According to HSE06 on r²SCAN geometries, an O atom (bonded to 3 In and 1 Ga; 2.61 Å from the defect) at interstitial H (charge -1; as H on metal; nearest metals In at 1.9 Å, In at 1.9 Å, Ga at 2.5 Å, Ga at 2.6 Å and In at 3.2 Å) in non-crystalline In-Ga oxide of metal composition In:Ga = 2:1 (remark: such values missed their lab check; a learned potential made the glass; usually not the lowest form at this charge; includes a lasting rearrangement of the glass) has a quadrupole coupling C_Q of ¹⁷O of -2.83 MHz.
At the HSE06-D3(BJ)//r²SCAN+rVV10 level, the ligand transfer F* + SiHCl(CH3)2 → Cl* + SiHF(CH3)2, which hands Cl to a top Hf atom (originally bonded to 5 F and 1 O) on a-HfO2 with an areal fluorine density of 6.7×10¹⁴ cm⁻² (1.19 nm² cell) (remark: r2SCAN+rVV10 missed its lab check on barriers; a higher saddle may lie on the way; one patch of a glass that a learned potential made; the barrier may be largely the molecule's release from another site; the surface is metastable, as it has a lower form) shows an activation barrier (from the adsorbed state) of 1.22 eV, a transition-state energy (relative to the separated reactants) of 0.04 eV, a reverse barrier (from the adsorbed products) of 0.80 eV and an overall barrier (largest rise from any state to a later one, desorption included) of 1.22 eV.